HSE06 run on CaCu6As2 (P4/mmm, no. 123), neutral Cu-site vacancy (14-fold site), 36-atom supercell finished: density of states within about 0.4 eV of the Fermi energy = 0.251 states/eV per atom
optB86b-vdW run on ZrWTi3C5 (R3m), neutral W-on-Zr antisite, 40-atom cell finished: density of states within about 0.4 eV of the Fermi energy = 0.309 states/eV per atom
PBEsol run on PdZn7 (Fm-3m) finished: density of states within about 0.4 eV of the Fermi energy = 0.256 states/eV per atom
HISS run on TiCuAl6 (Cmmm), neutral Cu-on-Ti antisite, 32-atom cell finished: density of states within about 0.4 eV of the Fermi energy = 0.284 states/eV per atom
HSE06 run on Ti4C2AsSe (P-6m2) finished: density of states within about 0.4 eV of the Fermi energy = 0.333 states/eV per atom
vdW-DF run on Ta4Nb3C7 (R-3m), Ti substituting for Ta (site 1 of 2), 8.33% Ti finished: density of states within about 0.4 eV of the Fermi energy = 0.338 states/eV per atom
PBEsol run on BaPtAl6 (P4/mmm), neutral Pt-on-Al antisite (5-fold site), 32-atom cell finished: density of states within about 0.4 eV of the Fermi energy = 0.355 states/eV per atom
HSE06 run on Ta4WC2N3 (Cm, no. 8) finished: density of states within about 0.4 eV of the Fermi energy = 0.278 states/eV per atom